Q: What does DFT (PBEsol) give for K2PoI6 in I4/m, tetragonal (remark: without LO-TO splitting)?
A: The highest zone-center phonon frequency is 141 cm-1.

Q: What does PET-MAD-S 1.6 (machine-learned potential) give for InAl2AsBi2 in P3m1, trigonal (remark: without LO-TO splitting)?
A: The highest zone-center phonon frequency is 312 cm-1.

Task: estimate the DFT (PBEsol) result for InGaZnO4 in R3m (-4.5% uniaxial strain along [11-20], other dimensions held) (remark: without LO-TO splitting).
Answer: highest zone-center phonon frequency 660 cm-1

Task: estimate the DFT (PBEsol) result for Na4BaSb2 in R-3m (remark: without LO-TO splitting).
Answer: highest zone-center phonon frequency 198 cm-1

Task: estimate the PET-OMat-S (machine-learned potential) result for SnHfSc in P4/nmm, tetragonal (remark: without LO-TO splitting).
Answer: highest zone-center phonon frequency 200 cm-1

Q: What does DFT (r2SCAN) give for TaRuAs in F-43m (remark: without LO-TO splitting)?
A: The highest zone-center phonon frequency is 244 cm-1.

Task: estimate the DFT (r2SCAN) result for KRb3Pd2H4 in Amm2 (-1.6% uniaxial strain along [010]) (remark: without LO-TO splitting).
Answer: highest zone-center phonon frequency 1675 cm-1

Task: estimate the DFT (r2SCAN) result for KMg4SbBi2 in P4/mmm (+2.4% uniaxial strain along [001]) (remark: without LO-TO splitting).
Answer: highest zone-center phonon frequency 267 cm-1

Task: estimate the SevenNet-0 (machine-learned potential) result for Co3Ru3WTa in P4mm, tetragonal (remark: without LO-TO splitting).
Answer: highest zone-center phonon frequency 234 cm-1

Task: estimate the DFT (PBEsol) result for β1-AlCu3 in Fm-3m, cubic (+1% strain applied along the [001] axis) (remark: without LO-TO splitting).
Answer: highest zone-center phonon frequency 298 cm-1

Task: estimate the r2SCAN+D3(BJ)-ATM result for RbCsGeBr4 in I4mm, tetragonal (-2% (110) biaxial strain) (remark: without LO-TO splitting).
Answer: highest zone-center phonon frequency 141 cm-1

Task: estimate the r2SCAN+D3(BJ)-ATM result for SnHf3O8 in I-42m, tetragonal (+1.2% (001) biaxial strain) (remark: without LO-TO splitting).
Answer: highest zone-center phonon frequency 712 cm-1

Q: What does DFT (r2SCAN) give for LiCsGeF6 in P312, trigonal (at the lattice parameters of RbLiGeF6) (remark: without LO-TO splitting)?
A: The highest zone-center phonon frequency is 630 cm-1.

Q: What does DFT (PBEsol) give for MgK2GeTe4 in I-42m, tetragonal (remark: without LO-TO splitting)?
A: The highest zone-center phonon frequency is 261 cm-1.

Task: estimate the PET-MAD-S 1.6 (machine-learned potential) result for CdZn2MgCa in I-4m2, tetragonal (remark: without LO-TO splitting).
Answer: highest zone-center phonon frequency 229 cm-1

Q: What does PET-MAD-S 1.6 (machine-learned potential) give for ZnPd2Hf in P6_3/mmc, hexagonal (remark: without LO-TO splitting)?
A: The highest zone-center phonon frequency is 228 cm-1.